Simulation summary

Task: estimate the PET-OMAD-S (machine-learned potential) result for Sc$_2$InN$_3$ in P$\bar{3}$m1, #164.
Answer: volume 12 Å³ per atom

Task: estimate the PBEsol result for LaScHf$_2$O$_7$ in C2/c, #15 (C2 atomic arrangement with 33% mixed pairs).
Answer: volume 16 Å³ per atom